With PBEsol, we obtain for Cd₃Hg₃S₃Te₂Se (space group P31m, No. 157) (remark: doubtful) a modulus of rigidity (Hill average) of 12.25 GPa, a Young's modulus (Voigt–Reuss–Hill average) of 33.98 GPa, a VRH Poisson's ratio of 0.387, an aggregate compressional wave velocity V_P of 3.171 km s⁻¹, a v_t (polycrystal) of 1.362 km s⁻¹ and a Debye characteristic temperature from elastic data of 149.7 K.
With PET-MAD-S 1.6 (machine-learned potential), we obtain for the delta′-dititanium nitride(110) surface (space group I4₁/amd, No. 141) (d_slab = 7.3 Å) a surface energy of 3.07 J m⁻².
Calculations on ordered YSc₀.₅In₀.₂₅Ga₀.₂₅N₂ (space group Cm, No. 8) with PBE yield a CBM effective mass of 0.32 m_0.
With MACE-MPA-0 (machine-learned potential), we obtain for Ge at the Al position (site 7 of 8) in ordered AlSe₀.₆₂₅S₀.₃₇₅ (space group Pm, No. 6) (site fraction 1/16) (remark: doubtful: it includes the strain energy of another functional's geometry) a substitution energy of 1.16 eV.
Calculations on CoNi₂Si₆ (space group Immm, No. 71) with PBEsol yield an atomic volume of 12.7 A^3/atom.
Calculations on a neutral vacancy on the N sublattice (next to 3 Hf and 3 Zr) in HfZr₂N₃ (space group P2₁/m, No. 11) (24-atom cell, chemical potentials of the pure elements) with MACE-MPA-0 (machine-learned potential) yield a formation energy E_f of 3.18 eV.
Calculations on In substituting for Cd in Cd4SnSiO8 (space group F-43m) (25% In) with PBE yield a theoretical max. energy gap near E_F of 0.201 eV and a theoretical E_LUMO − E_HOMO of 0.000 eV.
Calculations on the ordered Sn₀.₅Ge₀.₅(10-10) surface (space group P6₃mc, No. 186) (7.5 Å film with H-terminated surfaces) with r2SCAN yield an ionisation energy of 4.65 eV.